a test of r2SCAN's magnetic order (no splitting calculated) predicts that V4SiSe4S4 [F-43m] (remark: not an altermagnet) has a HSE06-calculated average altermagnetic (AM) splitting of opposite-spin bands of 0.000 eV.
DFT-r2SCAN gives Cr3RhN [No. 221] a D_calc of 7.48 g/cm^3, a signed distance to the hull of all other phases (positive above) of 69 meV/atom, an atomization energy per atom of 4.47 eV/atom and a density of states at the Fermi level of 0.74 per eV per atom.
DFT-r2SCAN gives Sr2BN2F [No. 62] a D_calc of 3.94 g/cm^3, a signed distance to the hull of all other phases (positive above) of -18 meV/atom and an atomization energy per atom of 5.42 eV/atom. In the lab, Sr2BN2F (orthorhombic) shows a density of 3.933 g/cm³ (X-ray density).
the RPA on formation and cohesion (on r2SCAN's orbitals) gives MgBeSi2P4 [No. 82] a RPA cohesive energy of 3.82 eV/atom and a random-phase-approximation (RPA) formation energy of -0.46 eV/atom.
DFT-r2SCAN predicts that the (001) face of Ca2GaGeN [No. 11] has an E_surf of 0.81 J/m2.
DFT-r2SCAN predicts that stannite CuZn2GaS4 has a bulk elastic modulus of 82 GPa.
DFT-r2SCAN gives the (131) surface of CaNi3Zn2 [Cmmm] (no spin) a WF of 3.80 eV.
DFT-r2SCAN predicts that Tl2Te3 (dithallium tritelluride) [No. 15] has a rigidity modulus of 9 GPa and a Young's modulus (Y) of 23 GPa.
DFT-HSE06 predicts that Cs2GeSe3 [C2/m] has a computed Eg of 2.67 eV.
DFT-r2SCAN gives LiLa4CuO8 [No. 65] a formation energy of -3.04 eV/atom.
DFT-r2SCAN predicts that ZnTaO3 [P-1] has a formation energy of -2.39 eV/atom.
DFT-r2SCAN gives NaCaYCdF8 [I-4m2] a bulk elastic modulus of 87 GPa.
DFT-r2SCAN predicts that La3MnFeS7 [No. 173] has a volume per atom of 22.9 Å³/atom.
DFT-r2SCAN predicts that CuNb2O6 (copper niobate) [No. 136] has a max. atomic moment of 0.70 μB, a volume magnetization μ0M of 0.11 T and a FM stabilisation energy against the most favourable competing order of 2 meV per magnetic atom.
DFT-r2SCAN gives Ru2VIn [No. 225] a formation energy of -0.23 eV/atom.
DFT-r2SCAN predicts that LaSnBi [No. 63] has a volume per atom of 31.6 Å³/atom.
DFT-r2SCAN predicts that the (310) face of Nb3B2 [No. 127] has an E_surf of 3.39 J/m2.
DFT-r2SCAN gives CaNi2GeSb [I4mm] a computed Eg of 0.00 eV.
DFT-HSE06 gives Ag3AlF6 (silver hexafluoroaluminate) [No. 12] a computed Eg of 3.18 eV.
r2SCAN+rVV10 gives the (112) surface of In2AsP [P-4m2] a valence band maximum below the vacuum level of 5.24 eV.
r2SCAN0 gives tetragonal TmAgTe2 a formation energy of -1.20 eV/atom.
AFQMC on cohesion (against r2SCAN) gives RbLiZn3O4 [No. 8] an AFQMC correction to the cohesive energy of -0.01 eV/atom.
DFT-HSE06 gives Na2MnTiS4 [No. 10] a computed Eg of 0.45 eV.
DFT-r2SCAN predicts that AgCd2AlTe4 [No. 121] has a rigidity modulus of 15 GPa and a Young's modulus (Y) of 41 GPa.
r2SCAN+U predicts that MnUO4 (manganese uranate) [No. 74] has a D_calc of 7.59 g/cm^3 and a signed distance to the hull of all other phases (positive above) of -19 meV/atom. Measurements on it find a density of 7.57 g/cm³ (X-ray density).
DFT-r2SCAN predicts that RbIrS2 [No. 166] has a bulk elastic modulus of 78 GPa.
r2SCAN+rVV10 gives Au4In3Sn2Sb [No. 156] a formation energy of -0.17 eV/atom.
DFT-r2SCAN gives the (001) face of stannite-type copper zinc germanium selenide a valence band maximum below the vacuum level of 4.85 eV.
r2SCAN+rVV10 gives the (311) surface of MgAgBi [F-43m] an E_surf of 0.78 J/m2.
DFT-r2SCAN predicts that NaVO2 [No. 166] has a volume per atom of 10.3 Å³/atom.
DFT-r2SCAN predicts that CaBeO2 [No. 152] has a magnetic moment per atom of 0.00 μ_B/atom.
DFT-r2SCAN gives the (121) surface of BaAg2In5 [Immm] an E_surf of 0.61 J/m2.